Calculated properties

tetragonal calcium zirconium vanadium oxide (CaZrV2O8) in No. 119, point defect F_O, Wyckoff 8i, x = 0.32, y = 0, z = 0.06, growth conditions giving the defect its lowest formation energy; r2SCAN with HSE06 band edges (remark: further charges may be stable); formation energy with Fermi level in mid gap: -0.11 eV
orthorhombic Cu2 Ge1 Se4 Sr1 in No. 40, point defect Li_Sr, at the defect's most favorable μ limit; r2SCAN with HSE06 band edges; formation energy with Fermi level at valence band top (charge 0): 1.30 eV; formation energy with Fermi level at valence band top (charge -1): 1.39 eV
KReO4 in I41/a, (101) surface, ending in O over O, Re and O; r²SCAN; outer atoms move out from slab middle (O): -0.10 Å
TiRu7O16 in Immm, (100) surface, ending in 4 O over TiRu7O8; r²SCAN; outer atoms move out from slab middle (O): 0.00 Å
Sc3AsSe2 in Immm, (011) surface, ending in half a plane of Sc over Se, Sc and As; r²SCAN; outer atoms move out from slab middle (Sc): -0.42 Å
hexagonal close-packed Re, (0001) slab, Re termination above Re; r²SCAN; work function: 4.97 eV; vs observed: work function 5.59 eV (single crystal, (0001) face)
orthorhombic intermetallic Y5In2Bi2 in No. 64, Cu at infinite dilution; r2SCAN+rVV10 (remark: it replaces In); heat of solution at saturation: 0.37 eV; change of volume: -10.7 Å³ per solute atom
orthorhombic yttrium germanide (Y5Ge6) in No. 65, (110) slab, Ge termination above Y, Ge and Y; r²SCAN; tensile surface stress averaged over directions: 2.1 N/m
tetragonal holmium rhodium germanide (HoRh2Ge2) in No. 139, (001) slab, a half-occupied layer of Ho termination above Ge; r²SCAN; surface energy: 1.33 J/m2
tetragonal Ag2 B1 In1 Se4 in No. 82, point defect V_Se; DD-RSH-CAM (remark: further charges may be stable); transition level above valence band (+2/0): 0.67 eV; transition level below conduction band (+2/0): 1.17 eV
alpha-SrSiO3 in C2/c, Tm on Sr's site, site 8f at 0.09 0.24 0.5, in the growth that favours it most; r2SCAN with HSE06 band edges (remark: further charges may be stable); formation energy with Fermi level in mid gap: -0.31 eV
chalcopyrite AgInSe2, point defect V_In^{0}, In-rich conditions; r2SCAN+rVV10; formation energy: 3.80 eV
delta-Ni3Sb, (010) slab, NiSb termination above 2 Ni; r²SCAN; work function: 4.49 eV
tetragonal magnesium manganese selenide (MgMnSe2) in No. 115, (001) slab, a half-occupied layer of Mg termination above Se, from the bulk band edges; r2SCAN+rVV10; electron affinity: 4.49 eV
triclinic Cs1 O2 P1 S1 in No. 2, (100) slab, O termination above CsS, from the bulk band edges; r2SCAN+rVV10; electron affinity: 1.30 eV
CaCrO4 in I41/amd, (101) surface, ending in O over Cr, O and 2 O, from the bulk band edges; HSE06; electron affinity: 6.21 eV
B-Ta2O5, point defect V_O, Wyckoff position 8f (0.11, 0.45, 0.97); DD-RSH-CAM (remark: further charges may be stable); zero phonon line (hole capture at charge +1): 4.59 eV; relaxation energy (hole capture at charge +1): 1.18 eV; mean phonon energy (hole capture at charge +1): 76 meV; lower bound on the Huang Rhys factor (hole capture at charge +1): 15.4; classical barrier to nonradiative capture (hole capture at charge +1): 2.48 eV; emission peak if radiative (hole capture at charge +1): 3.42 eV
scheelite SrWO4 in I41/a, Nd on Sr's site; r2SCAN with HSE06 band edges (remark: further charges may be stable); unpaired electrons outside 4f shells (charge +1): 0.00; unpaired electrons outside 4f shells (charge 0): 1
wurtzite BP, point defect V_P^{0}, P-rich conditions; r²SCAN; formation energy: 5.96 eV
zincblende BAs in No. 216, hydrogen diffusing interstitially, charge state -1; HSE06; migration barrier (in all three dimensions): 1.09 eV
B1 YS, point defect V_S^{0}, S-rich conditions; r²SCAN; unrelaxed formation energy: 4.64 eV
monoclinic silver lead indium bromide (Ag2PbInBr8) in No. 10; r2SCAN+rVV10; volume: 30.2 Å³/atom
wurtzite-stannite Cu2CdGeS4 in Pmn21, interstitial H, in the growth that favours it most; r2SCAN with HSE06 band edges; formation energy with Fermi level in mid gap: 1.70 eV
Sc4BBi2 in I4/mmm, (001) surface, ending in Sc over Bi; r²SCAN; outer atoms move out from slab middle (Sc): -0.08 Å